Calculated properties

formula  system  method  remark  work function Φ of the uncoated substrate [eV]
pristine (111) facet of Al  ordered monolayer of C6H6O (R-OH → RO* + ½ H2, R = phenyl), molecules packed at 3.63 per nm², 1 to a cell  r2SCAN+rVV10 on rev-vdW-DF2 geometries  not checked against measurements  4.17
pristine (111) facet of Ir  ordered monolayer of the carboxylic acid C13H10O2 (R-COOH → RCOO* + ½ H2, R = biphenyl-4-yl), molecules packed at 3.93 per nm², 2 to a cell  r2SCAN+rVV10 on rev-vdW-DF2 geometries  not checked against measurements  5.65
bare WC(0001), ending in W  ordered monolayer of the amine C10H6F17N (R-NH2 → RNH2*, R = 1H,1H,2H,2H-perfluorodecyl), 2.73 molecules per nm², 1 per cell  optB88-vdW on rev-vdW-DF2 geometries  not checked against measurements; noisy by about 0.05 eV  5.08
bare Ti(0001)  ordered monolayer of the carboxylic acid C13H26O2 (R-COOH → RCOO* + ½ H2, R = dodecyl), 5.39 molecules per nm², 2 per cell  BEEF-vdW on rev-vdW-DF2 geometries  not checked against measurements; r2SCAN+rVV10's magnetism here may be an artefact  4.53
bare (110)-oriented RuAl surface  ordered monolayer of the thiol C2H6S (R-SH → RS* + ½ H2, R = ethyl), molecules packed at 5.32 per nm², 2 to a cell  optB88-vdW on rev-vdW-DF2 geometries  not checked against measurements; r2SCAN+rVV10's magnetism here may be an artefact; noisy by about 0.05 eV  4.91
pristine (0001) facet of Ru  ordered monolayer of the amine C10H6F17N (R-NH2 → RNH2*, R = 1H,1H,2H,2H-perfluorodecyl), molecules packed at 2.27 per nm², 1 to a cell  optB88-vdW on rev-vdW-DF2 geometries  not checked against measurements; noisy by about 0.05 eV  5.32
pristine (110) facet of W  ordered monolayer of the carboxylic acid C7H5F9O2 (R-COOH → RCOO* + ½ H2, R = 1H,1H,2H,2H-perfluorohexyl), molecules packed at 2.36 per nm², 1 to a cell  BEEF-vdW on rev-vdW-DF2 geometries  not checked against measurements  5.06
bare Au(111)  ordered monolayer of the amine C10H6F17N (R-NH2 → RNH2*, R = 1H,1H,2H,2H-perfluorodecyl), 2.75 molecules per nm², 1 per cell  optB88-vdW on rev-vdW-DF2 geometries  not checked against measurements; noisy by about 0.05 eV; without the herringbone reconstruction  5.49